Computed values

According to r2SCAN+rVV10, the (010) surface of GeNCl (Pca21) has an ionisation energy IE at the slab's level of DFT of 7.75 eV and an electron affinity (EA) from the exchange-correlation functional used for the slab of 3.95 eV.